Computed values

Task: estimate the the RPA on formation and cohesion (on r2SCAN's orbitals) result for the Mn-Fe-Ga compound Mn₂FeGa₃ [P4/mmm] (remark: from α-Mn).
Answer: ACFDT-RPA formation energy -0.193 eV/atom

Task: estimate the AFQMC on cohesion (with the RPA's size correction) result for Ag2ZrTeO6 [R3].
Answer: E_coh (AFQMC) 4.64 eV/atom and proportion of the cohesion energy arising from correlation effects 47 %

Task: estimate the r2SCAN+rVV10 result for Sr₄As₂O [I4/mmm].
Answer: volume per atom 27.1 Å³ per atom

Q: What does r²SCAN give for strontium gallium oxide (Sr₂Ga₂O₅) [Pbca]?
A: The crystallographic density Dx is 5.08 g/cc, the energy relative to the most stable decomposition products is -1 meV/atom and the atomisation energy per atom is 5.20 eV/atom.

Task: estimate the HSE result for Ag₂CdGeTe₄ [I4̄].
Answer: theoretical Eg 0.78 eV

Task: estimate the r²SCAN result for Sr2La2MgMnO8 [Pmm2].
Answer: magnetic moment 0.00 μ_B/atom

Q: What does r²SCAN give for a (101) slab of Mn-Sn compound MnSn₂ [I4/mcm]?
A: The electron work function is 4.16 eV.

Q: What does r2SCANh give for zinc vanadium oxide (ZnV₃O₇) [Pnma]?
A: The theoretical smallest valence-to-conduction band separation at the same k-point is 2.63 eV, the crystallographic density Dx is 4.13 g/cc and the energy relative to the most stable decomposition products is 30 meV/atom.

Task: estimate the r2SCAN+rVV10 result for clausthalite (PbSe).
Answer: bulk elastic modulus 55 GPa
In experiments on it, the bulk modulus is 50 GPa.

Q: What does r2SCAN+rVV10 give for CaSbO₂I [P2₁/m]?
A: The bulk elastic modulus is 51 GPa.

Q: What does r2SCAN+U give for tin vanadium oxide (SnV₃O₈) [P1]?
A: The heat of formation is -2.31 eV/atom.

Q: What does r²SCAN give for scandium rhodium silicide (Sc₃Rh₂Si₃) [Cmcm]?
A: The crystallographic density Dx is 5.29 g/cc, the energy relative to the most stable decomposition products is 17 meV/atom, the atomisation energy per atom is 5.70 eV/atom and the N(EF) is 0.45 per eV per atom.

Task: estimate the r²SCAN result for manganese cobalt germanide (MnCo₃Ge₂) [P3̄m1].
Answer: heat of formation -0.17 eV/atom

Task: estimate the r²SCAN result for BaSrMgWO6 [P4/nmm].
Answer: crystallographic density Dx 6.84 g/cc, energy relative to the most stable decomposition products 4 meV/atom and atomisation energy per atom 6.06 eV/atom

Q: What does PBEsol+DMFT at 600 K give for HfV3O9 [Cc]?
A: The magnetic-ion contribution to the states at the poorer edge of the DMFT gap (0 if there is no gap or a wide band sets it) is 37 %.

Task: estimate the r²SCAN result for a (110) slab of sodium chloride (NaCl).
Answer: surface energy per unit area 0.32 J/m²
As measured, NaCl (Fm-3m) has a surface energy of 0.3 J/m² (single crystal).

Q: What does r²SCAN give for a (110) slab of rubidium sodium lead oxide (RbNaPbO₃) [Cmcm]?
A: The ionization potential (IP) is 4.53 eV.

Task: estimate the r²SCAN result for Sc3MgRu2 [P4/mmm].
Answer: heat of formation -0.50 eV/atom

Q: What does r²SCAN give for rock-salt LaSb (spin-unpolarized)?
A: The elastic shear modulus is 33 GPa and the elastic modulus is 82.6 GPa.

Task: estimate the r²SCAN result for gadolinium iron boride (GdFeB₄) [Pbam].
Answer: magnetic moment 0.91 μ_B/atom

Q: What does r²SCAN give for L10 FeNi [P4/mmm]?
A: The bulk elastic modulus is 196 GPa.

Q: What does r²SCAN give for Y2Co2Al [Immm] (remark: the magnetic order is undecided)?
A: The maximum local magnetic moment is 1.49 Bohr magnetons, the saturation magnetisation μ_0M_s is 0.28 T, the modulus of the electron spin polarization P(EF) is 19 % and the min(E_non-FM) − EFM is 3 meV per magnetic atom.

Task: estimate the r²SCAN result for a (112) slab of LiSr₂GaAs₂F₂ [P4̄m2].
Answer: surface energy per unit area 0.72 J/m²

Q: What does the RPA on the bulk modulus (on r2SCAN's orbitals) give for AsTe [Fm-3m]?
A: The RPA bulk modulus is 68.1 GPa.

Q: What does AFQMC on cohesion (against r2SCAN) give for yttrium phosphide (YP₅) [P2₁/m]?
A: The auxiliary-field quantum Monte Carlo correction to the cohesive energy is 0.15 eV/atom.

Task: estimate the r²SCAN result for Ga₂Al₄O₈(O₂) [Pnnm].
Answer: heat of formation -2.61 eV/atom

Task: estimate the r²SCAN result for tantalum cobalt boride (TaCoB₂) [Pnma].
Answer: magnetic moment 0.00 μ_B/atom

Q: What does r2SCAN+rVV10 give for a (100) slab of yttrium aluminum selenide (YAlSe₃) [Pm] (remark: may be polar)?
A: The surface energy per unit area is 0.44 J/m².

Q: What does r2SCAN+U give for strontium copper oxide (SrCu₂O₃) [Cmmm]?
A: The crystallographic density Dx is 5.50 g/cc and the energy relative to the most stable decomposition products is 10 meV/atom.

Task: estimate the the RPA on the volume (on r2SCAN's orbitals) result for lithium silver chloride (Li₃AgCl₄) [Pmn2₁].
Answer: RPA equilibrium volume 21.42 Å³ per atom

Task: estimate the G0W0 with spin-orbit coupling result for cubic Ca₃AsN.
Answer: theoretical Eg 1.91 eV

Task: estimate the r2SCAN+rVV10 result for β-ZrNBr.
Answer: magnetic moment 0.00 μ_B/atom